Computed values

Within DFT (r2SCAN), monoclinic Pr₃AsS₅Cl₂ (Cc) is found to have a Pr a-axis RMS displacement at 298 K of 0.099 Å, a b-axis RMS displacement of Pr at 298 K of 0.095 Å, an rms displacement of Pr along c at 298 K of 0.091 Å, an As a-axis RMS displacement at 298 K of 0.101 Å, a b-axis RMS displacement of As at 298 K of 0.094 Å and an rms displacement of As along c at 298 K of 0.094 Å.
InGa4Sb5 (R3m) was studied in r2SCAN+rVV10, where its rms displacement of In along c at 298 K equals 0.121 Å, its u_rms of In perpendicular to c at 298 K equals 0.139 Å, its rms displacement of Ga along c at 298 K equals 0.112 Å, its u_rms of Ga perpendicular to c at 298 K equals 0.114 Å, its rms displacement of Sb along c at 298 K equals 0.106 Å and its u_rms of Sb perpendicular to c at 298 K equals 0.111 Å.
orthorhombic MgSiAsP (I2₁2₁2₁) was studied in DFT (r2SCAN), where its Mg a-axis RMS displacement at 298 K equals 0.103 Å, its b-axis RMS displacement of Mg at 298 K equals 0.103 Å, its rms displacement of Mg along c at 298 K equals 0.122 Å, its Si a-axis RMS displacement at 298 K equals 0.085 Å, its b-axis RMS displacement of Si at 298 K equals 0.085 Å and its rms displacement of Si along c at 298 K equals 0.084 Å.
Within DFT (r2SCAN), trigonal SrRuSbO₆ (P312) is found to have an rms displacement of Sr along c at 298 K of 0.076 Å, a u_rms of Sr perpendicular to c at 298 K of 0.093 Å, an rms displacement of Ru along c at 298 K of 0.080 Å, a u_rms of Ru perpendicular to c at 298 K of 0.060 Å, an rms displacement of Sb along c at 298 K of 0.078 Å and a u_rms of Sb perpendicular to c at 298 K of 0.061 Å.
Within DFT (r2SCAN), tetragonal silver copper manganese sulfide (AgCu₂MnS₄) (I4̄2m) is found to have an rms displacement of S along c at 298 K of 0.134 Å and a u_rms of S perpendicular to c at 298 K of 0.124 Å.
MnV(PO4)2F2 (P-1) was studied in r2SCAN+U, where its F a-axis RMS displacement at 298 K equals 0.104 Å, its b-axis RMS displacement of F at 298 K equals 0.115 Å and its rms displacement of F along c at 298 K equals 0.107 Å.
Within r2SCAN+rVV10, Ag2HgGeTeS3 (Cm) is found to have an Ag a-axis RMS displacement at 298 K of 0.186 Å, a b-axis RMS displacement of Ag at 298 K of 0.221 Å, an rms displacement of Ag along c at 298 K of 0.186 Å, a Hg a-axis RMS displacement at 298 K of 0.156 Å, a b-axis RMS displacement of Hg at 298 K of 0.199 Å and an rms displacement of Hg along c at 298 K of 0.172 Å.
Y2CrVO8 (F222) was studied in r2SCAN+U, where its Y a-axis RMS displacement at 298 K equals 0.062 Å, its b-axis RMS displacement of Y at 298 K equals 0.072 Å, its rms displacement of Y along c at 298 K equals 0.071 Å, its Cr a-axis RMS displacement at 298 K equals 0.058 Å, its b-axis RMS displacement of Cr at 298 K equals 0.070 Å and its rms displacement of Cr along c at 298 K equals 0.072 Å.
Within DFT (r2SCAN), monoclinic manganese chromium vanadium sulfide (MnCrVS₄) (Cm) is found to have a Mn a-axis RMS displacement at 298 K of 0.086 Å, a b-axis RMS displacement of Mn at 298 K of 0.093 Å, an rms displacement of Mn along c at 298 K of 0.082 Å, a Cr a-axis RMS displacement at 298 K of 0.076 Å, a b-axis RMS displacement of Cr at 298 K of 0.076 Å and an rms displacement of Cr along c at 298 K of 0.072 Å.
hexagonal Sr₃V₂O₃S₄ (P6₃) was studied in DFT (r2SCAN), where its rms displacement of S along c at 298 K equals 0.094 Å and its u_rms of S perpendicular to c at 298 K equals 0.114 Å.
orthorhombic thulium silver selenide (TmAgSe₂) (P2₁2₁2₁) was studied in DFT (r2SCAN), where its Ag a-axis RMS displacement at 298 K equals 0.217 Å, its b-axis RMS displacement of Ag at 298 K equals 0.131 Å, its rms displacement of Ag along c at 298 K equals 0.142 Å, its Tm a-axis RMS displacement at 298 K equals 0.092 Å, its b-axis RMS displacement of Tm at 298 K equals 0.103 Å and its rms displacement of Tm along c at 298 K equals 0.096 Å.
Within r2SCAN+rVV10, monoclinic ZnSnSbP (Cc) is found to have a Sb a-axis RMS displacement at 298 K of 0.097 Å, a b-axis RMS displacement of Sb at 298 K of 0.097 Å, an rms displacement of Sb along c at 298 K of 0.100 Å, a P a-axis RMS displacement at 298 K of 0.096 Å, a b-axis RMS displacement of P at 298 K of 0.097 Å and an rms displacement of P along c at 298 K of 0.095 Å.
Within DFT (r2SCAN), monoclinic BaTi₂O₅ (BT2) (C2) is found to have a Ba a-axis RMS displacement at 298 K of 0.088 Å, a b-axis RMS displacement of Ba at 298 K of 0.071 Å, an rms displacement of Ba along c at 298 K of 0.085 Å, a Ti a-axis RMS displacement at 298 K of 0.062 Å, a b-axis RMS displacement of Ti at 298 K of 0.063 Å and an rms displacement of Ti along c at 298 K of 0.072 Å.
tetragonal AgCuCdGeSe₄ (I4̄) was studied in r2SCAN+rVV10, where its rms displacement of Ag along c at 298 K equals 0.204 Å, its u_rms of Ag perpendicular to c at 298 K equals 0.176 Å, its rms displacement of Cu along c at 298 K equals 0.147 Å, its u_rms of Cu perpendicular to c at 298 K equals 0.156 Å, its rms displacement of Cd along c at 298 K equals 0.160 Å and its u_rms of Cd perpendicular to c at 298 K equals 0.141 Å.
rhombohedral TlCd(NO₂)₃ (R3) was studied in DFT (r2SCAN), where its rms displacement of Tl along c at 298 K equals 0.172 Å, its u_rms of Tl perpendicular to c at 298 K equals 0.184 Å, its rms displacement of Cd along c at 298 K equals 0.110 Å, its u_rms of Cd perpendicular to c at 298 K equals 0.114 Å, its rms displacement of N along c at 298 K equals 0.133 Å and its u_rms of N perpendicular to c at 298 K equals 0.132 Å.
Within r2SCAN+rVV10, chalcopyrite MgSnAs₂ (I4̄2d) is found to have an rms displacement of Mg along c at 298 K of 0.125 Å, a u_rms of Mg perpendicular to c at 298 K of 0.121 Å, an rms displacement of Sn along c at 298 K of 0.100 Å, a u_rms of Sn perpendicular to c at 298 K of 0.107 Å, an rms displacement of As along c at 298 K of 0.108 Å and a u_rms of As perpendicular to c at 298 K of 0.106 Å.
Ge2TeSe (Pm) was studied in r2SCAN+rVV10, where its Ge a-axis RMS displacement at 298 K equals 0.120 Å, its b-axis RMS displacement of Ge at 298 K equals 0.118 Å, its rms displacement of Ge along c at 298 K equals 0.118 Å, its Te a-axis RMS displacement at 298 K equals 0.103 Å, its b-axis RMS displacement of Te at 298 K equals 0.094 Å and its rms displacement of Te along c at 298 K equals 0.102 Å.
Within DFT (r2SCAN), BaAg2SiS4 (I222) is found to have an Ag a-axis RMS displacement at 298 K of 0.130 Å, a b-axis RMS displacement of Ag at 298 K of 0.162 Å, an rms displacement of Ag along c at 298 K of 0.231 Å, a Ba a-axis RMS displacement at 298 K of 0.121 Å, a b-axis RMS displacement of Ba at 298 K of 0.116 Å and an rms displacement of Ba along c at 298 K of 0.104 Å.
Within DFT (r2SCAN), Cd3O2S (Cc) is found to have a S a-axis RMS displacement at 298 K of 0.129 Å, a b-axis RMS displacement of S at 298 K of 0.123 Å and an rms displacement of S along c at 298 K of 0.135 Å.
orthorhombic barium iron indium oxide (Ba₂FeInO₅) (Cmc2₁) was studied in r2SCAN+U, where its Ba a-axis RMS displacement at 298 K equals 0.076 Å, its b-axis RMS displacement of Ba at 298 K equals 0.097 Å, its rms displacement of Ba along c at 298 K equals 0.098 Å, its Fe a-axis RMS displacement at 298 K equals 0.069 Å, its b-axis RMS displacement of Fe at 298 K equals 0.090 Å and its rms displacement of Fe along c at 298 K equals 0.085 Å.
orthorhombic strontium manganese hafnium sulfide (Sr₂MnHfS₅) (Cmc2₁) was studied in DFT (r2SCAN), where its Hf a-axis RMS displacement at 298 K equals 0.089 Å, its b-axis RMS displacement of Hf at 298 K equals 0.088 Å, its rms displacement of Hf along c at 298 K equals 0.101 Å, its S a-axis RMS displacement at 298 K equals 0.091 Å, its b-axis RMS displacement of S at 298 K equals 0.097 Å and its rms displacement of S along c at 298 K equals 0.103 Å.
BaIrTeO6 (P312) was studied in DFT (r2SCAN), where its rms displacement of O along c at 298 K equals 0.101 Å and its u_rms of O perpendicular to c at 298 K equals 0.094 Å.
tetragonal sodium lead actinium selenide (NaPb₂AcSe₄) (I4/mmm) was studied in r2SCAN+rVV10, where its rms displacement of Se along c at 298 K equals 0.112 Å and its u_rms of Se perpendicular to c at 298 K equals 0.113 Å.
Within DFT (r2SCAN), CuCdGaS3 (Cm) is found to have a Ga a-axis RMS displacement at 298 K of 0.097 Å, a b-axis RMS displacement of Ga at 298 K of 0.099 Å, an rms displacement of Ga along c at 298 K of 0.100 Å, a S a-axis RMS displacement at 298 K of 0.098 Å, a b-axis RMS displacement of S at 298 K of 0.101 Å and an rms displacement of S along c at 298 K of 0.099 Å.
Within r2SCAN+rVV10, monoclinic copper cadmium aluminum telluride (CuCdAlTe₃) (Cm) is found to have a Cu a-axis RMS displacement at 298 K of 0.141 Å, a b-axis RMS displacement of Cu at 298 K of 0.130 Å, an rms displacement of Cu along c at 298 K of 0.139 Å, a Cd a-axis RMS displacement at 298 K of 0.135 Å, a b-axis RMS displacement of Cd at 298 K of 0.143 Å and an rms displacement of Cd along c at 298 K of 0.135 Å.
Within r2SCAN+rVV10, orthorhombic Cu₂CdGeTe₂Se₂ (Fmm2) is found to have a Cu a-axis RMS displacement at 298 K of 0.135 Å, a b-axis RMS displacement of Cu at 298 K of 0.138 Å, an rms displacement of Cu along c at 298 K of 0.142 Å, a Cd a-axis RMS displacement at 298 K of 0.137 Å, a b-axis RMS displacement of Cd at 298 K of 0.132 Å and an rms displacement of Cd along c at 298 K of 0.142 Å.
rhombohedral lithium niobium oxide (Li₇NbO₆) (R3) was studied in DFT (r2SCAN), where its rms displacement of Li along c at 298 K equals 0.110 Å, its u_rms of Li perpendicular to c at 298 K equals 0.105 Å, its rms displacement of Nb along c at 298 K equals 0.059 Å, its u_rms of Nb perpendicular to c at 298 K equals 0.064 Å, its rms displacement of O along c at 298 K equals 0.081 Å and its u_rms of O perpendicular to c at 298 K equals 0.079 Å.
CuPt-ordered InGaAs₂ (R3m) was studied in r2SCAN+rVV10, where its rms displacement of In along c at 298 K equals 0.109 Å, its u_rms of In perpendicular to c at 298 K equals 0.115 Å, its rms displacement of Ga along c at 298 K equals 0.104 Å, its u_rms of Ga perpendicular to c at 298 K equals 0.103 Å, its rms displacement of As along c at 298 K equals 0.099 Å and its u_rms of As perpendicular to c at 298 K equals 0.102 Å.
Within DFT (r2SCAN), rhombohedral CaAl₂As₂O₇ (R32) is found to have an rms displacement of Ca along c at 298 K of 0.094 Å, a u_rms of Ca perpendicular to c at 298 K of 0.095 Å, an rms displacement of Al along c at 298 K of 0.092 Å, a u_rms of Al perpendicular to c at 298 K of 0.080 Å, an rms displacement of As along c at 298 K of 0.088 Å and a u_rms of As perpendicular to c at 298 K of 0.085 Å.
tetragonal GdCrO₄ (gadolinium chromate(V)) (I4₁22) was studied in r2SCAN+U, where its rms displacement of Gd along c at 298 K equals 0.062 Å, its u_rms of Gd perpendicular to c at 298 K equals 0.074 Å, its rms displacement of Cr along c at 298 K equals 0.058 Å, its u_rms of Cr perpendicular to c at 298 K equals 0.073 Å, its rms displacement of O along c at 298 K equals 0.085 Å and its u_rms of O perpendicular to c at 298 K equals 0.104 Å.
Within DFT (r2SCAN), double perovskite LiLa₂IrO₆ is found to have an Ir a-axis RMS displacement at 298 K of 0.061 Å, a b-axis RMS displacement of Ir at 298 K of 0.064 Å, an rms displacement of Ir along c at 298 K of 0.061 Å, an O a-axis RMS displacement at 298 K of 0.088 Å, a b-axis RMS displacement of O at 298 K of 0.091 Å and an rms displacement of O along c at 298 K of 0.089 Å.
Within DFT (r2SCAN), rhombohedral magnesium titanium tin oxide (Mg₂TiSnO₆) (R3) is found to have an rms displacement of O along c at 298 K of 0.072 Å and a u_rms of O perpendicular to c at 298 K of 0.068 Å.